DFT results

PdIr₃Fe₃Mn (space group C2/m, No. 12); r²SCAN; largest site-resolved magnetic moment 3.83 μ_B; spontaneous magnetization 0.00 T; absolute spin polarisation at the Fermi level 0.0 %; energy of the lowest non-ferromagnetic order relative to the ferromagnetic state -54.4 meV per magnetic atom